Calculated properties

[transition-state theory on optB88-vdW//r2SCAN+rVV10] amorphous Al2O3 with 7.2 OH per nm², reaction O-H* + MoO2Cl2 → O-MoO2Cl* + HCl at a full inhibitor layer of pivalic acid (bound by tBuCOOH + OH* → C5H9O2* + H2O; 3.6 per nm²), less one molecule per cell,, 1.11 nm² cell, gas at 10 Pa (remark: not checked against measurements; from a constrained structure, not a true saddle; one patch of a glass that a learned potential made; the slab has a lower form; the true top may be higher; with estimated vibrations): log10 of the net rate per site in s⁻¹, ignoring competing reactions (250 °C) = 0.4, log10 of the net rate per site in s⁻¹, ignoring competing reactions (400 °C) = 0.3, log10 of the net rate per site in s⁻¹, ignoring competing reactions (550 °C) = 0.2
[transition-state theory on r2SCAN+rVV10] amorphous SiO2 with 4.1 OH per 100 Å² of surface, reaction O-H* + MoO2Cl2 → O-MoO2Cl* + HCl at a full inhibitor layer of ethanol (bound by EtOH + OH* → C2H5O* + H2O; 3.4 per nm²), A = 1.45 nm², P = 10 Pa (remark: not checked against measurements; one patch of a glass that a learned potential made; the slab has a lower form; with estimated vibrations): log10 of the net rate per site in s⁻¹, ignoring competing reactions (250 °C) = -6.6, log10 of the net rate per site in s⁻¹, ignoring competing reactions (400 °C) = -5.4, log10 of the net rate per site in s⁻¹, ignoring competing reactions (550 °C) = -4.6
[transition-state theory on rev-vdW-DF2//r2SCAN+rVV10] Ru (0001), bare, reaction C6H15O3Si* + H2O → Si(nPr)(OMe)3 + OH* at a full inhibitor layer of trimethoxy(propyl)silane (bound by Si(nPr)(OMe)3 → SiC6H15O3* + ½ H2; 1.9 per nm²), A = 1.57 nm², P = 10 Pa (remark: r2SCAN+rVV10 missed its lab check on layers' densities and losses; the loss may only thin the layer): log10 of the net rate per site in s⁻¹, ignoring competing reactions (150 °C) = -7.5, log10 of the net rate per site in s⁻¹, ignoring competing reactions (250 °C) = -6.0, log10 of the net rate per site in s⁻¹, ignoring competing reactions (350 °C) = -5.0, log10 of the net rate per site in s⁻¹, ignoring competing reactions (450 °C) = -4.2
[transition-state theory on r2SCAN+rVV10] bare TiN(100), reaction Mo(NtBu)2(NMe2)2 → Mo(NtBu)2(NMe2)* + NMe2* (Mo(NtBu)2(NMe2)2 = bis(tert-butylimido)bis(dimethylamido)molybdenum) at a full inhibitor layer of butylphosphonic acid (bound by BuPO3H2 → PC4H10O3* + ½ H2; 5.6 per nm²), 1.78 nm² cell, gas at 10 Pa (remark: not checked against measurements; a surface atom is drawn up, over an unknown barrier; from a constrained structure, not a true saddle; its electronic state is in doubt; the final products' energy is unknown; the inhibitors move aside, over an unknown barrier; with estimated vibrations): log10 of the net rate per site in s⁻¹, ignoring competing reactions (150 °C) = -108.4, log10 of the net rate per site in s⁻¹, ignoring competing reactions (250 °C) = -89.1, log10 of the net rate per site in s⁻¹, ignoring competing reactions (350 °C) = -75.9
[transition-state theory on rev-vdW-DF2//r2SCAN+rVV10] bare W(110), reaction [C2H5S]* + HfCl4 → Cl* + [C2H5S]HfCl3 at a full inhibitor layer of ethanethiol (bound by EtSH → C2H5S* + ½ H2; 6.1 per nm²), 1.48 nm² cell, gas at 10 Pa (remark: not checked against measurements; from a constrained structure, not a true saddle; the separated products may be too high; the top may be a constrained point on the way into the layer; with estimated vibrations): log10 of the net rate per site in s⁻¹, ignoring competing reactions (150 °C) = -24.3, log10 of the net rate per site in s⁻¹, ignoring competing reactions (250 °C) = -19.9, log10 of the net rate per site in s⁻¹, ignoring competing reactions (350 °C) = -16.9
[transition-state theory on r2SCAN+rVV10] amorphous HfO2 with 6.7 OH per 100 Å² of surface, reaction O-H* + HfCl4 → O-HfCl3* + HCl at a full inhibitor layer of benzenethiol (bound by PhSH + OH* → C6H5S* + H2O; 4.2 per nm²), less one molecule per cell,, A = 1.19 nm², P = 10 Pa (remark: not checked against measurements; a higher saddle may lie on the way; no saddle was found; one patch of a glass that a learned potential made; the products lie above the transition state; with estimated vibrations): log10 of the net rate per site in s⁻¹, ignoring competing reactions (150 °C) = -4.6, log10 of the net rate per site in s⁻¹, ignoring competing reactions (250 °C) = -3.0, log10 of the net rate per site in s⁻¹, ignoring competing reactions (350 °C) = -2.2
[transition-state theory on optB88-vdW//r2SCAN+rVV10] Cu (111), bare, reaction aniline → C6H6N* + H* (by C-H scission), A = 0.88 nm², P = 10 Pa (remark: r2SCAN+rVV10 missed its lab check on sticking probabilities; assumes that the H is carried off; with estimated vibrations): log10 of the net rate per site in s⁻¹, ignoring competing reactions (150 °C) = -7.0, log10 of the net rate per site in s⁻¹, ignoring competing reactions (250 °C) = -5.7, log10 of the net rate per site in s⁻¹, ignoring competing reactions (350 °C) = -4.8, log10 of the net rate per site in s⁻¹, ignoring competing reactions (450 °C) = -4.2
[transition-state theory on rev-vdW-DF2//r2SCAN+rVV10] NH2/NH-terminated amorphous Si3N4 (4.3 NH2/nm², 4.3 NH/nm²), reaction N-H* + Si2H6 → N-SiH3* + SiH4, A = 1.16 nm², P = 10 Pa (remark: this method missed its lab check on sticking probabilities; a lower path may exist; its edge-sharing tetrahedra may be unusually reactive; one patch of a glass that a learned potential made; the slab has a lower form; with estimated vibrations): log10 of the net rate per site in s⁻¹, ignoring competing reactions (150 °C) = -9.6, log10 of the net rate per site in s⁻¹, ignoring competing reactions (250 °C) = -7.6, log10 of the net rate per site in s⁻¹, ignoring competing reactions (350 °C) = -6.2, log10 of the net rate per site in s⁻¹, ignoring competing reactions (450 °C) = -5.2